Compound & Space group & Case & Method & IP [eV] \\
\hline
α-NaFeO2-type SrHfN2 & R-3m & (10-14) surface, ending in N over SrHf, from the bulk band edges & DFT-r2SCAN & 2.92 \\
SrCuSF & P4/nmm & (100) surface, ending in SrCuSF over SrCuSF, from the bulk band edges & DFT-r2SCAN & 3.55 \\